Simulation summary

Formula; Space group; Case; Method; Remark; E_kink [meV]; Average thermal kink spacing estimated at 25 °C for non-interacting kinks [nm]; Average thermal kink spacing estimated at 200 °C for non-interacting kinks [nm]; Average thermal kink spacing estimated at 400 °C for non-interacting kinks [nm]
Co; #225; kink in the {100}-microfaceted close-packed step (A step) on the (111) surface, unreconstructed, from the vicinal (659) surface with kinks 8.6 Å apart and terraces 8.1 Å wide; DFT-PBEsol; the same calculation in r2SCAN+rVV10 missed its lab check; 182; 150; 11; 3.1